DFT results

According to PBEsol, AuBaAs in P63/mmc has a computed energy gap of 0.00 eV. According to PBE0@PBE, AlBaGeH in P3m1 (+1.6% strain along the [0001] axis, no transverse cell relaxation) (remark: doubtful: the step to a band edge, which was taken from another method's bands, may not hold here) has a computed energy gap of 1.71 eV. According to r2SCAN, NbZr2TiN4 in P-6m2 has a computed energy gap of 0.00 eV. At the HSE06 level, ScAlN2 in P-4m2 shows a computed energy gap of 3.39 eV. Experiment gives CaS (Fm-3m) at ambient pressure a band gap of 4.4 eV (indirect). At the HSE06 level, rock-salt CaS in Fm-3m (under an applied pressure of 1 GPa) shows a computed energy gap of 3.49 eV. Experiment gives unstrained PtS (P42/mmc) a band gap of 0.64 eV (thermal gap). At the r2SCAN+rVV10 level, tetragonal PtS (biaxial ε∥ = -3%, (001) plane) shows a computed energy gap of 0.58 eV. According to PBEsol, Ge5C3 in P-43m has a computed energy gap of 0.00 eV. At the BLYP level, RhIr in P4/mmm shows a computed energy gap of 0.00 eV. At the LAK level, TaHfC2 in R-3m shows a computed energy gap of 0.00 eV. According to LDA, ordered W0.875Mo0.125 in P-4m2 has a computed energy gap of 0.00 eV. In the lab, unstrained CdS (P63mc) shows a band gap of 2.42 eV (bulk). According to PBE0@PBE, hexagonal CdS (biaxial ε∥ = +0.5%, (0001) plane) has a computed energy gap of 2.83 eV. Experiment gives KTaO3 (Pm-3m) a band gap of 3.6 eV (n-type). According to AM05, KTaO3 in Pm-3m has a computed energy gap of 1.99 eV. Measurements on SiO2 (phase not stated) find a band gap of 9.0 eV (indirect). According to GLLB-SC, β-cristobalite SiO2 in I-42d has a computed energy gap of 10.34 eV. According to PBE, MgLaBN in P4/nmm has a computed energy gap of 0.00 eV. At the PBE level, NiSi2 in Fm-3m (+4.5% shear strain between [001] and [110]) shows a computed energy gap of 0.00 eV. At the HSE06@PBE level, α-KHF2 in I4/mcm shows a computed energy gap of 9.46 eV. In experiments on SnO2 (P42/mnm), the band gap is 3.6 eV (n-type). At the PBEsol level, rutile SnO2 shows a computed energy gap of 0.92 eV. According to PBEsol0, GaBP2 in P-4m2 (at 1.5 GPa) has a computed energy gap of 1.62 eV. In the lab, unstrained ZnSe (F-43m) shows a band gap of 2.7 eV (bulk). According to HSE06, sphalerite ZnSe (-2.4% strain along the [001] axis, no transverse cell relaxation) has a computed energy gap of 2.57 eV. Experiment gives KF (Fm-3m) a band gap of 10.7 eV (rocksalt). According to HSE06@PBE, KF in Fm-3m has a computed energy gap of 8.41 eV. At the LDA level, ordered InP0.75As0.25 in I-42m (same cell size and shape as In4P3Sb) (remark: doubtful: the gap is so narrow that the bands may be crossed or inverted) shows a computed energy gap of 0.07 eV. At the HSE06@PBE level, GaYN2 in P3m1 (biaxial ε∥ = -3%, (0001) plane) shows a computed energy gap of 2.16 eV. At the PBE level, CaCP2 in R-3m shows a computed energy gap of 0.74 eV. In the lab, unstrained V (Im-3m) shows a band gap of 0 eV (a metal, no gap). At the r2SCAN level, V in Im-3m (-0.75% biaxial strain in the (110) plane) shows a computed energy gap of 0.00 eV.